Simulation summary

At the r2SCAN level, Rb3Cu2MgF9 (Cmcm) shows a mean atomic volume of 14 Å³/atom. According to r2SCAN, Co5Be3GeSi (R3m) has a mean atomic volume of 9 Å³/atom.